## FeMoF6 (101) (P4_122, #91)
r2SCAN+U results
remark: may be polar
surface energy: 0.52 J/m2

## Mn5PdPt4 (C2/m), (11-1) surface
r²SCAN results
surface energy: 2.00 J/m2

## Hg3Cd4Te6I2 (Cm), (201) surface
r2SCAN+rVV10 results
surface energy: 0.31 J/m2

## InSn3Sb (401) (C2/m, #12)
r2SCAN+rVV10 results
surface energy: 0.60 J/m2

## K16LiV8Mn7H48 (110) (Fm-3m, #225)
r2SCAN+rVV10 results
surface energy: 0.85 J/m2

## divanadium phosphide (101) (Pnma, #62)
r²SCAN results
surface energy: 2.17 J/m2

## Zr3S (Cm), (001) surface
r²SCAN results
surface energy: 1.37 J/m2

## LuMn2Al4 (I4/mmm), (101) surface
r²SCAN results
surface energy: 1.52 J/m2

## GaSnSb (10-10) (P6_3/mmc, #194)
r2SCAN+rVV10 results
surface energy: 0.74 J/m2

## ordered CoAs0.5P0.5 (011) (P2_1/m, #11)
r²SCAN results
surface energy: 1.07 J/m2

## Mo(N3)2N (001) (P4mm, #99)
PBEsol results
surface energy: 0.15 J/m2

## Cd3NiCr8S16 (Cc), (112) surface
r²SCAN results
remark: may be polar
surface energy: 0.92 J/m2

## VCrMn4Co6B6 (311) (Pmm2, #25)
r²SCAN results
surface energy: 2.79 J/m2

## AgMn2AlTe4 (213) (I-42m, #121)
r2SCAN+rVV10 results
remark: may be polar
surface energy: 0.56 J/m2

## KTlBiF6 (11-22) (P3, #143)
r²SCAN results
surface energy: 0.35 J/m2

## strontium hexaaluminate (SrAl12O19), (0001) face
r²SCAN results
remark: may be polar
surface energy: 1.82 J/m2

## chalcopyrite cadmium germanium arsenide (211)
r2SCAN+rVV10 results
surface energy: 0.78 J/m2

## PbGeAs2 (101) (I-42d, #122)
r2SCAN+rVV10 results
remark: perhaps lowered by a distortion
surface energy: 0.42 J/m2

## SmGdCrNiSi4 (102) (Pmmn, #59)
r²SCAN results
surface energy: 1.58 J/m2

## Ti4MnAl3 (001) (P4/mmm, #123)
r²SCAN results
surface energy: 2.10 J/m2

## BaSrYCu4O8 (115) (Amm2, #38)
r²SCAN results
surface energy: 1.00 J/m2

## BiGaO3 (P31), (11-22) surface
r²SCAN results
surface energy: 0.81 J/m2

## MgZrIrAl (331) (F-43m, #216)
r²SCAN results
remark: may be polar
surface energy: 1.79 J/m2

## hexagonal pentaniobium trisilicide (10-12)
r²SCAN results
surface energy: 1.98 J/m2

## ordered Rb0.25K0.5Li0.25Ge0.75Si0.25 (010) (P2_12_12_1, #19)
r²SCAN results
surface energy: 0.35 J/m2

## cobalt ditelluride (001) (Pbca, #61)
r2SCAN+rVV10 results
surface energy: 0.57 J/m2

## CsRa4B3N6 (110) (Im-3m, #229)
r²SCAN results
remark: may be polar
surface energy: 0.63 J/m2

## CsHgBi (100) (Cmcm, #63)
r²SCAN results
surface energy: 0.12 J/m2

## Cs8CrO5(N3)3F (P1), (110) surface, no spin
r2SCAN+rVV10 results
remark: perhaps lowered by a distortion
surface energy: 0.30 J/m2

## inverse Heusler Fe2RhGe (331)
r²SCAN results
surface energy: 1.78 J/m2

## VPd2 (C2/c), (31-1) surface
r²SCAN results
surface energy: 1.81 J/m2

## HgNi6O7 (P-3m1), (01-15) surface
r2SCAN+U results
remark: may be polar
surface energy: 1.09 J/m2